crystal	symmetry	method	mean plasma frequency [eV]
Na12LiTl6	R-3	r2SCAN+rVV10, from the Fermi surface	2.28
A15 V3Pt	-	r2SCAN, from the Fermi surface	2.63
orthorhombic Ba6Bi6O17	Immm	r2SCAN, from the Fermi surface	1.80
monoclinic CsTlPb	Cm	r2SCAN, from the Fermi surface	2.90